{"formula": "SrInAlSe₄", "sg": "P4/nbm", "xc": "PBEsol", "volume [Å³ per atom]": 27.7}
{"formula": "Ga₃PAs₂", "sg": "Immm", "xc": "r2SCAN", "volume [Å³ per atom]": 18.2}